First-principles data

- (01-15)-oriented ordered Ga0.5Al0.5Sb0.5As0.5 surface [R3m]: r2SCAN+rVV10 specific surface energy 0.89 J/m2
- (100)-oriented Ag3TaTe4 surface [I-42m]: r2SCAN specific surface energy 0.09 J/m2
- (012)-oriented Ba2ZnS3 surface [Pnma]: r2SCAN specific surface energy 0.47 J/m2
- (10-2)-oriented BiAuSe2 surface [P2/m]: r2SCAN+rVV10 (remark: perhaps lowered by a distortion) specific surface energy 0.29 J/m2
- (100)-oriented Si5O2N2 surface [P21]: r2SCAN specific surface energy 1.59 J/m2
- (10-1)-oriented C32H34BO4N surface [P1]: r2SCAN+D4 specific surface energy 0.10 J/m2
- (01-1)-oriented KHg4Ga5S12 surface [P1]: r2SCAN specific surface energy 0.40 J/m2
- (010)-oriented MnFe5Al6 surface [Cmmm]: r2SCAN specific surface energy 1.94 J/m2
- (211)-oriented strontium pyroantimonate surface [Fd-3m]: r2SCAN specific surface energy 1.46 J/m2
- (102)-oriented tetragonal caesium azide surface: r2SCAN specific surface energy 0.16 J/m2
- (203)-oriented Se5S surface [C2]: r2SCAN+rVV10 specific surface energy 0.22 J/m2
- (10-11)-oriented PdPt3Pb4 surface [P-3m1]: r2SCAN specific surface energy 0.83 J/m2
- (010)-oriented PdHf4Zr3O16 surface [P1]: r2SCAN (remark: may be polar) specific surface energy 1.38 J/m2
- (10-1)-oriented Bi2In3O5F5 surface [P-1]: r2SCAN specific surface energy 0.78 J/m2
- Y11AgNb3ReO28 [P1], (010) surface: r2SCAN specific surface energy 1.01 J/m2
- (100)-oriented monoclinic niobium oxide phosphate surface [P21/c]: r2SCAN (remark: perhaps lowered by a distortion) specific surface energy 1.03 J/m2
- Mn2GeO6 [P-31m], (11-22) surface: r2SCAN specific surface energy 1.27 J/m2
- (10-11)-oriented ordered GaSn0.5Ge0.5Te surface [R3m]: r2SCAN+rVV10 specific surface energy 0.61 J/m2
- (11-22)-oriented LaNi2Ru3 surface [P6/mmm]: r2SCAN specific surface energy 2.10 J/m2
- (021)-oriented Ba6AgS5 surface [C2/m]: r2SCAN+rVV10 specific surface energy 0.64 J/m2
- (012)-oriented Pd2RhTe3 surface [Pnma]: r2SCAN (remark: perhaps lowered by a distortion) specific surface energy 0.51 J/m2
- (0001)-oriented YHgHf2N2 surface [P63/mmc]: r2SCAN specific surface energy 1.90 J/m2
- ScZrFe4 [F-43m], (211) surface: r2SCAN specific surface energy 2.32 J/m2
- (116)-oriented CoZn3 surface [I4/mmm]: r2SCAN+rVV10 specific surface energy 1.62 J/m2
- (120)-oriented boric oxide surface [Pbcn]: r2SCAN specific surface energy 0.59 J/m2; vs experimental value: B2O3 (phase not stated): mean surface energy 0.096 J/m² (solid)
- (010)-oriented Ca7Mn16BeAs16 surface [Pm]: r2SCAN specific surface energy 0.90 J/m2
- (211)-oriented Rb2CdSn2S4 surface [Iba2]: r2SCAN specific surface energy 0.16 J/m2
- (100)-oriented Ti8P9 surface [C2/m]: r2SCAN specific surface energy 1.23 J/m2
- (120)-oriented ordered In0.5Ga0.5N surface [Pmc21]: r2SCAN+rVV10 specific surface energy 1.86 J/m2
- Al12O17 [P63mc], (10-11) surface: r2SCAN (remark: perhaps lowered by a distortion) specific surface energy 1.60 J/m2
- (310)-oriented Mg4GeS2 surface [Fd-3m]: r2SCAN specific surface energy 0.41 J/m2
- (111)-oriented LiIrAl2 surface [Fm-3m]: r2SCAN specific surface energy 1.35 J/m2